DFT results

isolated Ti⁰–Au⁰ atom pair, lowest state found, impact parameter b = 0, vs. Ecm by scalar-relativistic r2SCAN (remark: not checked against measurements) → distance of closest approach (at 300 eV) 0.864 Å, distance of closest approach (at 1000 eV) 0.641 Å, distance of closest approach (at 3000 eV) 0.4569 Å
isolated Sr⁰–Y⁰ atom pair, lowest state found, impact parameter b = 0, vs. Ecm by scalar-relativistic ωB97M-V (remark: not checked against measurements) → distance of closest approach (at 1 eV) 2.695 Å, distance of closest approach (at 3 eV) 2.259 Å, distance of closest approach (at 10 eV) 1.849 Å, distance of closest approach (at 30 eV) 1.526 Å, distance of closest approach (at 100 eV) 1.192 Å, distance of closest approach (at 300 eV) 0.908 Å
isolated Tc⁰–Os⁰ atom pair, lowest state found, impact parameter b = 0, vs. Ecm by scalar-relativistic MP2 (remark: not checked against measurements; lacks spin-orbit coupling, which matters here) → distance of closest approach (at 30 eV) 1.367 Å
isolated C⁰–Ir⁰ atom pair, lowest state found, impact parameter b = 0, vs. Ecm by scalar-relativistic Hartree-Fock (remark: not checked against measurements) → distance of closest approach (at 300 eV) 0.648 Å, distance of closest approach (at 1000 eV) 0.4454 Å, distance of closest approach (at 3000 eV) 0.2968 Å
isolated Cl⁰–Ni⁰ atom pair, lowest state found, impact parameter b = 0, vs. Ecm by scalar-relativistic LDA (remark: not checked against measurements) → distance of closest approach (at 1000 eV) 0.4829 Å, distance of closest approach (at 3000 eV) 0.324 Å
an isolated pair of neutral Cl and Sb atoms, lowest electronic state found, head-on collision, by centre-of-mass energy by scalar-relativistic r2SCAN (remark: not checked against measurements) → distance of closest approach (at 1 eV) 1.824 Å, distance of closest approach (at 3 eV) 1.751 Å, distance of closest approach (at 10 eV) 1.599 Å, distance of closest approach (at 30 eV) 1.388 Å, distance of closest approach (at 100 eV) 1.096 Å, distance of closest approach (at 300 eV) 0.828 Å
an isolated pair of neutral S and Fe atoms, lowest electronic state found, head-on collision, by centre-of-mass energy by scalar-relativistic LDA (remark: not checked against measurements) → distance of closest approach (at 1 eV) 1.467 Å, distance of closest approach (at 3 eV) 1.417 Å, distance of closest approach (at 10 eV) 1.293 Å, distance of closest approach (at 30 eV) 1.112 Å, distance of closest approach (at 100 eV) 0.876 Å, distance of closest approach (at 300 eV) 0.683 Å
isolated B⁰–Xe⁰ atom pair, lowest state found, impact parameter b = 0, vs. Ecm by scalar-relativistic r2SCAN (remark: not checked against measurements) → distance of closest approach (at 1 eV) 2.108 Å, distance of closest approach (at 3 eV) 1.814 Å, distance of closest approach (at 10 eV) 1.485 Å, distance of closest approach (at 30 eV) 1.209 Å, distance of closest approach (at 100 eV) 0.895 Å, distance of closest approach (at 300 eV) 0.638 Å
an isolated pair of neutral Ge and Ag atoms, lowest electronic state found, head-on collision, by centre-of-mass energy by scalar-relativistic PBE0 (remark: not checked against measurements) → distance of closest approach (at 1000 eV) 0.631 Å, distance of closest approach (at 3000 eV) 0.4564 Å
isolated La⁰–Tl⁰ atom pair, lowest state found, impact parameter b = 0, vs. Ecm by scalar-relativistic Hartree-Fock (remark: not checked against measurements; lacks spin-orbit coupling, which matters here) → distance of closest approach (at 1 eV) 2.534 Å, distance of closest approach (at 3 eV) 2.329 Å, distance of closest approach (at 10 eV) 2.005 Å, distance of closest approach (at 30 eV) 1.675 Å, distance of closest approach (at 100 eV) 1.328 Å
isolated Be⁰–Al⁰ atom pair, lowest state found, impact parameter b = 0, vs. Ecm by scalar-relativistic r2SCAN (remark: not checked against measurements) → distance of closest approach (at 1000 eV) 0.2298 Å, distance of closest approach (at 3000 eV) 0.1223 Å
isolated Mo⁰–Ir⁰ atom pair, lowest state found, impact parameter b = 0, vs. Ecm by scalar-relativistic ωB97M-V (remark: not checked against measurements) → distance of closest approach (at 300 eV) 0.952 Å, distance of closest approach (at 1000 eV) 0.723 Å, distance of closest approach (at 3000 eV) 0.530 Å
isolated Pd⁰–Bi⁰ atom pair, lowest state found, impact parameter b = 0, vs. Ecm by scalar-relativistic CCSD(T) (remark: not checked against measurements) → distance of closest approach (at 300 eV) 1.020 Å
isolated Mo⁰–W⁰ atom pair, lowest state found, impact parameter b = 0, vs. Ecm by scalar-relativistic MP2 (remark: not checked against measurements; lacks spin-orbit coupling, which matters here; less sure, as one determinant describes the pair poorly; far from CCSD(T), as second order isn't enough) → distance of closest approach (at 1 eV) 1.552 Å, distance of closest approach (at 3 eV) 1.533 Å, distance of closest approach (at 10 eV) 1.470 Å, distance of closest approach (at 30 eV) 1.338 Å
isolated K⁰–Hf⁰ atom pair, lowest state found, impact parameter b = 0, vs. Ecm by scalar-relativistic CCSD(T) (remark: not checked against measurements; lacks spin-orbit coupling, which matters here) → distance of closest approach (at 1 eV) 2.472 Å, distance of closest approach (at 3 eV) 2.095 Å, distance of closest approach (at 10 eV) 1.724 Å, distance of closest approach (at 30 eV) 1.412 Å, distance of closest approach (at 100 eV) 1.089 Å
isolated Ca⁰–Mn⁰ atom pair, lowest state found, impact parameter b = 0, vs. Ecm by scalar-relativistic r2SCAN (remark: not checked against measurements) → distance of closest approach (at 1000 eV) 0.4935 Å, distance of closest approach (at 3000 eV) 0.3302 Å
isolated Cl⁰–Ca⁰ atom pair, lowest state found, impact parameter b = 0, vs. Ecm by scalar-relativistic CCSD(T) (remark: not checked against measurements; less sure, as one determinant describes the pair poorly) → distance of closest approach (at 1000 eV) 0.4585 Å
isolated Sb⁰–I⁰ atom pair, lowest state found, impact parameter b = 0, vs. Ecm by scalar-relativistic LDA (remark: not checked against measurements) → distance of closest approach (at 1 eV) 2.071 Å, distance of closest approach (at 3 eV) 1.990 Å, distance of closest approach (at 10 eV) 1.817 Å, distance of closest approach (at 30 eV) 1.580 Å, distance of closest approach (at 100 eV) 1.273 Å, distance of closest approach (at 300 eV) 1.008 Å
an isolated pair of neutral K and Rb atoms, lowest electronic state found, head-on collision, by centre-of-mass energy by scalar-relativistic CCSD(T) (remark: not checked against measurements) → distance of closest approach (at 1 eV) 2.535 Å, distance of closest approach (at 3 eV) 2.198 Å, distance of closest approach (at 10 eV) 1.822 Å, distance of closest approach (at 30 eV) 1.475 Å, distance of closest approach (at 100 eV) 1.103 Å, distance of closest approach (at 300 eV) 0.813 Å
an isolated pair of neutral Sc and W atoms, lowest electronic state found, head-on collision, by centre-of-mass energy by scalar-relativistic r2SCAN (remark: not checked against measurements; lacks spin-orbit coupling, which matters here) → distance of closest approach (at 1 eV) 1.713 Å, distance of closest approach (at 3 eV) 1.637 Å, distance of closest approach (at 10 eV) 1.488 Å, distance of closest approach (at 30 eV) 1.300 Å, distance of closest approach (at 100 eV) 1.058 Å
isolated Al⁰–Cu⁰ atom pair, lowest state found, impact parameter b = 0, vs. Ecm by scalar-relativistic ωB97M-V (remark: not checked against measurements) → distance of closest approach (at 1000 eV) 0.4517 Å, distance of closest approach (at 3000 eV) 0.2995 Å
an isolated pair of neutral O and Ag atoms, lowest electronic state found, head-on collision, by centre-of-mass energy by scalar-relativistic PBE0 (remark: not checked against measurements) → distance of closest approach (at 1000 eV) 0.4551 Å, distance of closest approach (at 3000 eV) 0.2951 Å
isolated Sr⁰–Tc⁰ atom pair, lowest state found, impact parameter b = 0, vs. Ecm by scalar-relativistic r2SCAN (remark: not checked against measurements; r2SCAN's free Tc atom has a configuration that isn't the lowest in CCSD(T)) → distance of closest approach (at 1 eV) 1.957 Å, distance of closest approach (at 3 eV) 1.818 Å, distance of closest approach (at 10 eV) 1.614 Å, distance of closest approach (at 30 eV) 1.399 Å, distance of closest approach (at 100 eV) 1.140 Å, distance of closest approach (at 300 eV) 0.906 Å
isolated Fe⁰–I⁰ atom pair, lowest state found, impact parameter b = 0, vs. Ecm by scalar-relativistic r2SCAN (remark: not checked against measurements) → distance of closest approach (at 1000 eV) 0.621 Å, distance of closest approach (at 3000 eV) 0.4459 Å